DFT results

Q: What does DFT (PBEsol) give for NiCN₂ in P6̄m2 (4 GPa)?
A: The net spin moment is 0.00 μ_B/atom.

Task: estimate the DFT (PBEsol) result for PdPtCo₂Si₂ in P4mm (uniaxially strained by +1.5% along [110]).
Answer: atomic volume 12.5 Å^3/atom

Q: What does DFT (PBEsol) give for K2SiP2 in Ibam?
A: The enthalpy of formation is -0.50 eV atom⁻¹.

Q: What does HSE06 hybrid DFT give for Ti₂S₃ in Immm?
A: The calculated VBM–CBM gap is 0.00 eV.

Task: estimate the HSE06 hybrid DFT result for tetragonal TiPbO₃ in P4mm (uniaxially strained by -3.6% along [100]).
Answer: calculated smallest direct gap 3.689 eV

Q: What does DFT (PBEsol) give for Al₃In₂PdY₃ in P6̄2m?
A: The enthalpy of formation is -0.68 eV atom⁻¹.

Task: estimate the DFT (PBEsol) result for ordered Al₀.₆In₀.₄As in Imm2.
Answer: bulk modulus 65 GPa

Task: estimate the HSE06 hybrid DFT result for Zn₂Hg₂BeSe₅ in I4̄m2.
Answer: atomic volume 24.1 Å^3/atom